## Co$_3$Ga$_2$Ge$_2$ (space group No. 71), (100) facet, 9.7 Å thick film
optB88-vdW results
remark: doubtful: it includes the strain energy of another functional's geometry
surface formation energy: 1.0 J/m²

## NaInP (space group C2/m), neutral P vacancy, 36-atom cell
DFT (r2SCAN) results
average outward relaxation of the first-neighbor shell around the defect: -0.014 Å
largest displacement of a host atom: 0.257 Å

## Ga$_7$PAs$_2$Sb$_4$ (space group No. 44), P$_{As}$ (q = 0) defect (site 1 of 2), 28-atom supercell, elemental reference states
hybrid DFT (HSE06) results
remark: doubtful: it includes the strain energy of another functional's geometry
energy of formation: 0.1 eV

## Hf$_2$Co$_3$Al (space group No. 194), (10-10) facet, 8.7 Å thick film
hybrid DFT (HSE06) results
remark: doubtful: it includes the strain energy of another functional's geometry
surface formation energy: 1.5 J/m²

## AgInP$_2$Se$_6$ (space group No. 163)
mBEEF results
conduction-band effective mass: 0.25 m₀

## chalcopyrite CdGeAs2 (space group I-42d), Fe substituting for Cd, 1 in 8
DFT (r2SCAN) results
remark: doubtful
substitution energy E$_{sub}$: 0.9 eV

## ZrCoSi (space group No. 62)
v2-sregTM results
calculated E$_g$: 0.0 eV

## YB$_4$ (space group No. 127), (101) facet, 5.2 Å thick film
hybrid DFT (HSE06) results
calculated E$_g$: 0.0 eV
experimental value: bulk YB4 (tetragonal, P4/mbm): band gap = 0 eV (a metal, no gap)

## Pb$_4$F$_7$I (space group No. 63), V$_{Pb}$ (q = 0) defect (11-fold site), 24-atom supercell, elemental reference states
DFT (PBEsol) results
remark: doubtful: the cell's symmetry or starting geometry may have kept it from a lower structure
energy of formation: 5.3 eV

## In$_3$Ga$_3$P$_2$Sb$_4$ (space group No. 8), Pb$_{In}$ defect (site 1 of 3), 1 out of 9
PET-OMAD-S (machine-learned potential) results
substitution energy E$_{sub}$: 0.7 eV

## YAuSi (space group No. 62)
DFT (PBEsol) results
softest optical mode frequency at q = 0 (negative if unstable): 49.18 cm⁻¹

## TiCoNi$_2$Al$_2$ (space group No. 65), (010) facet, 18.6 Å thick film
HISS results
density of states N(E) averaged over approximately E$_F$ ± 0.2 eV: 0.264 states/eV per atom